DFT results

Crystal	System	Functional	Remark	Hf 4f7/2 core-level binding energy (CLBE, from the surface's pre-adsorption vacuum level, aligned to one measured peak) [eV]
bare monoclinic HfO2(001)	surface Hf atom (bonded to 5 O, and to O of the adsorbate; 0.8 Å below the adsorbate-free surface's top heavy atom) beside adsorbed atomic O, coverage 0.95 per nm²	PBEsol ΔSCF on r²SCAN+rVV10 geometries	its lab check passed, but had no case like this; the surface is metastable, as it has a lower form; its calibration, in a metal, may not carry over; less sure for a transition metal in a compound	21.89